Computed values

Within PBEsol, the band of the antisymmetric Si-C stretch of CH3 bonded to Si (mixed with the rock of CH3 bonded to Si; one mode per cell) at the reacting site after the step O-H* + SiMe3(NMe2) → O-SiMe3* + HNMe2 on low-cristobalite SiO2(101) (single-silanol coverage: 4.9 nm⁻²) (in-plane cell area of 1.6 nm²) (remark: not checked against measurements; the product may have lower forms; less sure, as it couples to atoms that were held; rough, from few k-points) is found to have an IR intensity per cell summed over both in-plane directions of 120 km/mol.